Computed values

Crystal & Space group & Theory & Result \\
\hline
PdCeSb & P6$_{3}$/mmc & r2SCAN meta-GGA & formation energy -1.20 eV/atom \\
K$_{2}$GeCl$_{6}$ & I4/m & GW (G0W0@PBEsol) & calculated smallest direct gap 4.597 eV \\